First-principles data

Within r2SCAN+rVV10, an Ir dopant on a Cd site (Ir_Cd) in wurtzite CdSe in P6₃mc, no. 186 is found to have a nearest-neighbour Ir–Se distance, charge state 0 of 2.49 Å and an Ir displacement from the ideal lattice site, charge state 0 of 0.02 Å.